Simulation summary

Formula, Symmetry, Case, Functional, Remark, Result
ZnSc2Y, P4mm, "neutral hydrogen interstitial, cell size N_atoms = 32", BEEF-vdW, -, N(E) within ~0.4 eV of EF 1.336 states/eV per atom
CuCsF3, P4/mbm, -, SOGGA, -, net magnetic moment μ 0.04 μB/atom
V2Ti, -, "film with its surfaces parallel to the (10-10) planes, ~13 Å thick, outermost V replaced by Zn", HSEsol, -, calculated bandgap energy 0.00 eV
NiAs-type aluminum phosphide, P63/mmc, "mercury on the aluminum site, 1 out of 18", vdW-DF3-opt1, -, N(E) within ~0.4 eV of EF 0.240 states/eV per atom
Pt4Cu3Al3, P1, "neutral Pt vacancy (next to 3 Al, 5 Cu and 3 Pt), 30-atom cell, from the pure elements", HSE06, doubtful: it includes the strain energy of another functional's geometry, formation enthalpy 1.72 eV
FrICl2 (11-20) surface, R-3m, 9.5 Å thick, HSE06, -, electron affinity (EA) 3.24 eV
Sn6Au3Ni2Co (100) surface, C2/m, 12.7 Å thick, r2SCAN+rVV10, -, WF 4.70 eV
Zn4Hg2SeTe5, P3m1, "antimony on the zinc site (site 1 of 4), 1 out of 12", r2SCAN, -, "unit-cell parameter a 4.414 angstrom; c-axis length 21.80 angstrom; ⟨dNN⟩ (dopant site, 4-fold coordination) 3.014 angstrom; relative change in volume per atom 2.881 %"
MnSnAgTe3, -, "film with its surfaces parallel to the (001) planes, about 9 Å thick, orientation given in the ordered crystal's axes, with selenium in place of the outermost tellurium", HSE06, -, net magnetic moment μ 0.67 μB/atom
CsNiI3, P63/mmc, -, HSEsol, not the ground state, net magnetic moment μ 0.40 μB/atom
Ni3Ti3Ge2Si (10-10) surface, P-62m, 10.7 Å thick, HSE06, doubtful: it includes the strain energy of another functional's geometry, surface formation energy 2.39 J/m2
Mg2BaSb2, C2/c, "neutral magnesium-on-antimony antisite, cell size N_atoms = 40", r2SCAN, -, net μ_spin per cell 1 μ_B; maximum local spin moment 0.117 μ_B